Calculated properties

compound, symmetry, functional, remark, "ω_LO,max [cm-1]", observed
Sn₂SeS₃, Cm, r2SCAN and r2SCAN+rVV10, -, 343, -
catamarcaite (Cu₆GeWS₈), -, r²SCAN, -, 441, -
Tl₃BS₃, P2₁/m, r²SCAN, -, 837, -
RbFeCr₂O₈, Pnma, r2SCAN+U and HSE06, -, 1064, -
SrIn₂SnO₆, R3̄, r²SCAN, -, 595, -
SrAg2GeS4, I222, r²SCAN, -, 408, -
Zn₄MnTe₄Se, I4̄, r2SCAN+rVV10 and PBEsol+U, -, 220, -
Ba₂BN₂F, Pnma, r²SCAN, -, 1737, -
BaSr₃Co₄O₁₂, P1, r2SCAN+U and PBEsol+U, -, 683, -
CaGe₂F₆, C2/c, r²SCAN, -, 607, -
RbW₃Cl₉, P3̄, r2SCAN+U and HSE06, -, 327, -
MgHfF₆, Fm3̄m, r²SCAN, has imaginary modes, 646, -
CuAsO₂, C2, r²SCAN, -, 807, -
KAg₃Se₂, C2/m, r²SCAN, -, 171, -
SrB₁₂H₁₂, P31c, r²SCAN, -, 2610, -
Na₃BN₂, P2₁/c, r²SCAN, -, 1730, -
BiVO(PO₄), P1̄, r2SCAN+U and HSE06, -, 1123, -
KPrGeSe₄, P2₁, r2SCAN and r2SCAN+rVV10, -, 317, -
CaAl₂Te₄, P4/nbm, r2SCAN and r2SCAN+rVV10, -, 373, -
γ-Si3N4, Fd-3m, r²SCAN, -, 1054, -
Ba3YRhO6, R-3c, r²SCAN, -, 562, -
zinc-blende InP, F4̄3m, r2SCAN and r2SCAN+rVV10, -, 342, "zone-centre LO phonon 43.8 meV, or 353 cm⁻¹"
Sn₃GeS₄, Pm, r2SCAN and r2SCAN+rVV10, -, 314, -
rock-salt GaN, Fm-3m, r²SCAN, -, 673, "GaN (wurtzite, P63mc): zone-centre LO phonon 745 cm⁻¹ (E1, extrapolated to 0 K, Raman)"
Ge₂P₂S₆, Pc, r2SCAN and r2SCAN+rVV10, -, 618, -
Li2C2, Immm, r²SCAN, -, 542, -
ZrTa(PO₄)₃, R3c, r²SCAN, -, 1270, -
HgC₄N₂H₄Cl₂, C2/m, r2SCAN and r2SCAN+rVV10, -, 3187, -
ZrSe2, P63mc, r2SCAN and r2SCAN+rVV10, -, 263, -
ZrP₂Se₆, R3, r2SCAN and r2SCAN+rVV10, -, 498, -
Rb₂LiAsO₄, Cmc2₁, r²SCAN, -, 875, -
V₄Co₅As₅, I4̄, r²SCAN, -, 380, -